First-principles data

With r2SCAN+rVV10, we obtain for Na2TlYI6 [R3] a mean Na Bader volume of 10.2 Å^3, a mean Tl Bader volume of 33.4 Å^3, a mean Y Bader volume of 16.1 Å^3 and a mean I Bader volume of 54.2 Å^3.

Calculations on the Mössbauer hyperfine parameters of 155Gd in Gd4RuCd [No. 216] with r²SCAN yield a site-averaged isomer shift δIS (rel. to SmPd3 source) of 0.08 mm/s.

Calculations on Ti2Cu3Al [P63/mmc] with r²SCAN yield an absolute value of eQV_zz/h at the copper nucleus of 4.73 MHz, a position of the highest-frequency peak in the copper NQR spectrum of 2.43 MHz, a zz component of the Al electric-field-gradient tensor in its principal axis system of 0.11 ×10²¹ V/m², an electric field gradient asymmetry η at the aluminum nucleus of 0.00, an absolute value of eQV_zz/h at the aluminum nucleus of 0.376 MHz and a position of the highest-frequency peak in the aluminum NQR spectrum of 0.113 MHz.

Calculations on YAu4Zn6 [No. 187] with r²SCAN yield a worst-axis resistivity scaling figure of merit ρ0 × λ of 16.2 ×10⁻¹⁶ Ω m².